When trigonal ordered InTe0.25Se0.5S0.25 (P3m1) is calculated with DFT-LDA (remark: doubtful: it includes the strain energy of another functional's geometry), the formation energy is -0.42 eV per atom.